First-principles data

Task: estimate the MPB, on r2SCAN with the gap of HSE06 result for γ-BiB3O6 [P21/c].
Answer: shortest wavelength at which a waveguide's dispersion is anomalous 594 nm